thermal ALD of CuAl2 on Al/Cu-terminated θ-CuAl2(101) from Cu(hfac)(cod), then Al(N(CH3)2)3, then H2, doses: 10 Pa for 2 s then 100 Pa for 10 s then 100 Pa for 10 s, with 5 s purges, cod: 1,5-cyclooctadiene, hfac: hexafluoroacetylacetonate by a mean-field microkinetic model on r2SCAN+rVV10//rev-vdW-DF2 (worse than guessing on published processes) (remark: this model missed its lab check; the precursor already loosens a ligand as it lands; the model has no sink for the precursor's carbon, so any that stays limits growth; saturation is unsure, as dense layers rebuild the surface; no growth of CuAl2, with solid AlF3 favoured; that may be false, as this functional puts deposition too far uphill) => net per-cycle Al growth at 100 °C 0.00 atoms/nm², net per-cycle Cu growth at 100 °C 0.00 atoms/nm²